LuSc3O6 (R-3) was studied in LDA, where its me* equals 1.29 m_0.